According to PBEsol+SOC, AlB2-type HfB2 in P6/mmm (+4.5% shear strain between [1-100] and [11-20]) has a density of states N(E) averaged over approximately E_F ± 0.2 eV of 0.097 states/eV per atom.